Computed values

- La2K2SiC3O12 (Pm, No. 6), (001) in-plane biaxial strain of +2.25%: PBEsol computed band gap 3.27 eV
- t-hafnium(IV) oxide, pressurized to 9 GPa: HSE06@PBE computed band gap 6.38 eV [experiment: HfO2 (amorphous) at ambient pressure: band gap = 5.7 eV (electron energy loss spectroscopy)]